- Ta3NbW2 (P4/mmm): MS-PBEl DOS within ~0.2 eV of E_F 0.938 states/eV per atom
- intermetallic HfPt2Cu (I4/mmm, #139): DFT (LDA) DOS within ~0.2 eV of E_F 0.366 states/eV per atom, average electron speed at the Fermi level 5.801 10⁵ m/s
- intermetallic Ca2Au (I4/mmm, #139), cell parameters taken from Ca2Rh: DFT (LDA) (remark: doubtful) DOS within ~0.2 eV of E_F 0.656 states/eV per atom
- hexagonal Sb2Te, +1.6% uniaxial strain parallel to [1-100]: HSE06+D3(BJ) DOS within ~0.2 eV of E_F 0.071 states/eV per atom, ΔE vs. the undeformed cell 1.353 meV per atom, uniaxial tensile stress (negative in compression) 0.957 GPa